When P6/mmm NdGa2(10-12) on F-43m InAs(100) is calculated with r²SCAN+rVV10 with HSE06 band edges (remark: this method failed a lab check: a barrier's change between two metals on one substrate; 4f levels left out), the n-type barrier height is -0.360 eV and the p-type barrier height is 0.651 eV.